Computed values

BiSe2 in C2/m (calculated at 300 K) was studied in r2SCAN+rVV10, where its v_median of heat carriers along the axis of smallest κ equals 0.85 km s⁻¹ and its median lifetime of phonons carrying heat along the worst-conducting direction equals 23 ps.

Within r2SCAN meta-GGA, MgNi6Si6 in P6/mmm is found to have a nearest-neighbour Si–Si distance of 2.34 Å, a Ni–Si nearest-neighbor distance of 2.36 Å and a Mg–Si nearest-neighbor distance of 2.63 Å.